Simulation summary

BaGeAs (P-6m2, #187); PBEsol; average volume per atom: 28 Å³ per atom